With HSE, we obtain for a nearest-neighbor N_O–C_O pair in monoclinic hafnia (charge +2, spin 1/2, on the O site with 3 Hf at a mean 2.08 Å and the O site with 3 Hf at a mean 2.08 Å, about C1 symmetry, nucleus: Hf with 6 O at 2.03 to 2.25 Å and 1 C at 2.38 Å, 2.38 Å from the atom with the most spin) a local spin population from Voronoi analysis of 0.047 electrons, a s-orbital spin population in the atom's PAW sphere of 0.001 electrons, a spin-up minus spin-down p occupation in the atom's PAW sphere of 0.003 electrons and a d-orbital spin population in the atom's PAW sphere of 0.040 electrons.
Calculations on SiFI3 adsorbed on Si-terminated MnP-type RhSi(011) (axes b < a < c) with RPBE//rev-vdW-DF2 (remark: the same calculation in rev-vdW-DF2 missed its lab check; some starts fell apart, so it may be short-lived) yield an E_ads (negative if bound) of 0.32 eV and a formation energy referenced to gas-phase HF, SiH4, HI and H2 of -2.50 eV.